Computed values

PBEsol gives Ca4SnAs [P4/mmm, tetragonal] (remark: without LO-TO splitting) a highest Γ-point phonon frequency of 200 cm-1.